Computed values

compound	space group	case	theory	remark	result
monoclinic As1 Ga3 P2	Cc, no. 9	(010) surface plane, film thickness 11.7 Å	DFT-LDA	-	computed band-gap energy 1.0 eV
trigonal Ge1 Ni1 Ti1	P31m, no. 157	-	r2SCAN meta-GGA	-	lattice constant a 6.207 Å; c-axis lattice parameter 3.695 Å
monoclinic Al3 Ga1 S1 Se4 Te1	Pm, no. 6	-	r2SCAN meta-GGA	-	conduction-band effective mass 0.42 m_e
monoclinic Cu1 Ir2 La2	C2/m, no. 12	neutral copper vacancy defect (v<sub>Cu</sub>), 30-site supercell	HSE06 hybrid DFT	-	mean density of states in a window of roughly ±0.4 eV centred on E<sub>F</sub> 0.450 states/eV per atom
Bi5 Ge1 Pt3	-	film with its surfaces parallel to the (10-10) planes, ~11 Å thick, indexed on the ordered crystal's axes, outermost Bi replaced by Sb	DFT (PBEsol)	-	avg. NN distance r<sub>NN</sub> 2.599 Å; z<sub>max</sub> − z<sub>min</sub> of the atomic positions 9.136 Å; distance from a substituted site to the nearest host atom in the film 2.610 Å
monoclinic Br4 I2 K2 Te1	C2/m, no. 12	(001) surface plane, film thickness 12.9 Å	r2SCAN meta-GGA	-	surface energy 0.1 J m-2
LiIn2BiSe2	I-4m2	-	DFT (PBEsol)	doubtful	mean density of states in a window of roughly ±0.4 eV centred on E<sub>F</sub> 0.119 states/eV per atom
tetragonal S1 Se3 Zn4	I-42m, no. 121	neutral selenium vacancy defect (v<sub>Se</sub>) (site 2 of 2), 32-atom simulation cell, with respect to the elemental phases	r2SCAN meta-GGA	-	E<sub>f</sub> 3.8 eV
tetragonal Al2 Ni2 Y1	I4/mmm, no. 139	(100) surface plane, film thickness 5.9 Å	DFT (PBEsol)	-	mean density of states in a window of roughly ±0.2 eV centred on E<sub>F</sub> 0.673 states/eV per atom
BaZnO2	Pna21	(010) surface, 11.0 Å film	HSE06 hybrid DFT	-	conduction band minimum below the vacuum level 1.1 eV
trigonal Co1 Sn2 Ta6	P31m, no. 157	substitutional bismuth on the tin site (Bi<sub>Sn</sub>), 1 out of 6	r2SCAN+SOC	doubtful: it includes the strain energy of another functional's geometry	substitution energy 1.4 eV
cubic Pt3 V1	Pm-3m, no. 221	substitutional niobium on the vanadium site (Nb<sub>V</sub>), 1 out of 8	HSE12s	-	mean density of states in a window of roughly ±0.4 eV centred on E<sub>F</sub> 0.401 states/eV per atom; DOS spin polarization near E<sub>F</sub> 28.40 %; net spin magnetization integrated over the cell 9.858 μB; largest single-site spin moment (m<sub>max</sub>) 1.975 μB
ZnAl2O4 spinel	Fd-3m	As substituting for Al, 1 in 16	r2SCAN meta-GGA	-	computed largest spacing between adjacent energy levels near the Fermi level 3.109 eV; computed gap between the highest occupied and lowest unoccupied levels 3.109 eV
MnAl	P4/mmm	(101) surface, 10.7 Å film	HISS	doubtful	vacuum work function 4.6 eV
tetragonal In2 N2 Sc1 Y5	I4/mmm, no. 139	-	r2SCAN meta-GGA	-	average volume per atom 22 A^3/atom
rhombohedral F6 Mo1 Ni1	R-3, no. 148	neutral copper interstitial (Cu<sub>i</sub>), 32-site supercell	r2SCAN+rVV10	-	net spin magnetization integrated over the cell 1 μB